{"formula": "LiAgO", "sg": "I4/mmm, #139", "xc": "DFT-r2SCAN", "density [g/cm³]": 5.49, "energy above competing phases [meV/atom]": -6, "cohesive energy [eV/atom]": 3.55}
{"formula": "WRh5", "sg": "Cmmm, #65", "xc": "DFT-r2SCAN", "density [g/cm³]": 13.80, "energy above competing phases [meV/atom]": 0, "cohesive energy [eV/atom]": 6.06, "states at Fermi level [per eV per atom]": 0.71}
{"formula": "Co2Ga2Ge", "sg": "P-3m1, #164", "xc": "DFT-r2SCAN", "density [g/cm³]": 8.25, "energy above competing phases [meV/atom]": 16, "cohesive energy [eV/atom]": 3.95, "states at Fermi level [per eV per atom]": 0.61}
{"formula": "KInO", "sg": "C2/m, #12", "xc": "r²SCAN+rVV10", "density [g/cm³]": 4.23, "energy above competing phases [meV/atom]": 44, "cohesive energy [eV/atom]": 3.43}
{"formula": "Cu2B2SeS3", "sg": "C2", "xc": "DFT-r2SCAN", "density [g/cm³]": 4.57, "energy above competing phases [meV/atom]": 21, "cohesive energy [eV/atom]": 4.31}
{"formula": "Mg2GeSiAs4", "sg": "I-4", "xc": "DFT-r2SCAN", "density [g/cm³]": 3.89, "energy above competing phases [meV/atom]": 3, "cohesive energy [eV/atom]": 3.32}
{"formula": "KAlTe2", "sg": "I4/mcm, #140", "xc": "r²SCAN+rVV10", "density [g/cm³]": 4.21, "cohesive energy [eV/atom]": 3.37}
{"formula": "PdNb2O6", "sg": "C2/c, #15", "xc": "r²SCAN+U", "density [g/cm³]": 4.65, "energy above competing phases [meV/atom]": 178}
{"formula": "ScAgAl2", "sg": "P4/mmm, #123", "xc": "DFT-r2SCAN", "density [g/cm³]": 4.87, "energy above competing phases [meV/atom]": 57, "cohesive energy [eV/atom]": 3.87, "states at Fermi level [per eV per atom]": 0.42}
{"formula": "ZrFe4P2", "sg": "P42/mnm, #136", "xc": "DFT-r2SCAN", "density [g/cm³]": 6.96, "energy above competing phases [meV/atom]": -7, "cohesive energy [eV/atom]": 5.06, "states at Fermi level [per eV per atom]": 0.54}
{"formula": "TiVC2", "sg": "R-3m", "xc": "DFT-r2SCAN", "density [g/cm³]": 5.39, "energy above competing phases [meV/atom]": 25, "cohesive energy [eV/atom]": 6.91, "states at Fermi level [per eV per atom]": 0.40}
{"formula": "TiO2-II", "xc": "DFT-r2SCAN", "density [g/cm³]": 4.33, "energy above competing phases [meV/atom]": 8, "cohesive energy [eV/atom]": 6.76, "lab value": "density 4.37 g/cm³ (srilankite); TiO2 (phase not stated): cohesive energy 435 kcal/mol"}
{"formula": "MgVO3", "sg": "P-1", "xc": "r²SCAN+U", "density [g/cm³]": 4.09, "energy above competing phases [meV/atom]": 22}
{"formula": "Li2TiN2", "sg": "P-3m1, #164", "xc": "DFT-r2SCAN", "density [g/cm³]": 3.41, "energy above competing phases [meV/atom]": 22, "cohesive energy [eV/atom]": 4.71}
{"formula": "YGeTe3", "sg": "R-3, #148", "xc": "r²SCAN+rVV10", "density [g/cm³]": 5.38, "energy above competing phases [meV/atom]": 2, "cohesive energy [eV/atom]": 4.06}
{"formula": "Ti6MoCo5", "sg": "Immm, #71", "xc": "DFT-r2SCAN", "density [g/cm³]": 6.86, "energy above competing phases [meV/atom]": 10, "cohesive energy [eV/atom]": 5.13, "states at Fermi level [per eV per atom]": 0.50}